Co2Pt, (110) film, about 7 Å thick ({100} on the underlying cubic axes), with Fe for the outermost Co
functional: HSE06
remark: doubtful: the cells may be in different spin or electronic states, so their differences needn't come from the stated change
work function: 4.7 eV

PbAgBi (Cmc21)
functional: PBEsol
lattice constant a: 4.885 Å
lattice constant b: 8.393 Å
lattice constant c: 7.943 Å
density: 10.69 g/cm³
mean distance to the nearest neighbour: 2.968 Å
mean distance from Pb to its 14 nearest neighbours: 3.549 Å

HfV3In2C2 (P3m1), (11-20) facet, 7.6 Å film
functional: PET-MAD-S 1.6 (machine-learned potential)
surface energy: 2.2 J/m²

Hg3STe2 (Imm2), (010) facet, 20.1 Å film
functional: LDA
remark: doubtful: the gap is so narrow that the bands may be crossed or inverted
theoretical smallest direct gap: 0.066 eV

Au5Ag (Cmmm)
functional: r2SCAN
remark: doubtful
density of states within about 0.4 eV of the Fermi level: 0.252 states/eV per atom

HfZrCN (P3m1), neutral vacancy on the hafnium sublattice (next to 3 C and 3 N), 32-atom cell
functional: LAK
density of states within about 0.4 eV of the Fermi level: 0.282 states/eV per atom

SrMg3Cu (P21/m), (110) facet, 8.1 Å film
functional: HSE06
remark: doubtful: it includes the strain energy of another functional's geometry
surface energy: 0.7 J/m²

Zn3CdGe2Pb2As8 (C2)
functional: PET-MAD-S 1.6 (machine-learned potential)
volume: 25 Å³ per atom

β-Al2TiO5 (Cmcm), Mn substituting for Ti, 1 in 6
functional: PBEsol
substitution energy: 4.6 eV

Rh4CoGa5 (P4/mmm), (110) facet, 6.3 Å film
functional: PBEsol
remark: doubtful
largest spin moment on one atom: 0.294 μB

BaPtBiO6 (P312)
functional: optB86b-vdW
density of states within about 0.4 eV of the Fermi level: 0.622 states/eV per atom

TiRuO4 (P21/c), (001) facet, 7.3 Å film
functional: MACE-MPA-0 (machine-learned potential)
surface energy: 1.1 J/m²